Simulation summary

Formula  Space group  Case  Method  Remark  net spin moment [Bohr magnetons per atom]
Sr2GdO4  Pbam  (010) surface, 15.1 Å film  DFT (PBEsol)  -  0.86
MnFe2Pd3Ni3  R32  -  DFT (LDA)  -  1.36
VPt<sub>2</sub>S<sub>3</sub>Se<sub>3</sub>  Cm  freestanding sheet, 2 layers  rev-vdW-DF2  doubtful: the smearing may have much effect on the result  0.11
FeNi<sub>5</sub>  Pmmm  -  DFT (PBEsol)  -  0.95
M-type GdTaO4  C2/c  (010) surface, 11.0 Å film  DFT (PBEsol)  -  1.17
Fe<sub>5</sub>Pt<sub>4</sub>Pd  P4/mmm  (101) surface plane, 10.6 Å film  HSE03  -  1.87
TiCo<sub>2</sub>  Pnma  -  DFT (r2SCAN)  doubtful  0.44
Ru<sub>3</sub>Co<sub>2</sub>Ni<sub>2</sub>  Cm  (010) surface plane, 6.4 Å film  HISS  doubtful: the run may have ended in a false, metastable or unconverged electronic or spin state  1.67
Rb<sub>2</sub>LiCrI<sub>6</sub>  P-3m1  (10-10) surface plane, 20.5 Å film  DFT (r2SCAN)  -  0.30
Co<sub>4</sub>Cu  -  film with its surfaces parallel to the (110) planes, about 12 Å thick ({210} on the underlying cubic axes)  hybrid DFT (HSE06)  -  1.59
Co<sub>2</sub>Cu<sub>2</sub>Ni<sub>3</sub>  P-1  -  DFT (r2SCAN)  -  0.82
CrRh<sub>3</sub>  -  film with its surfaces parallel to the (100) planes, about 8 Å thick, with V for the outermost Cr  DFT (PBEsol)  -  0.15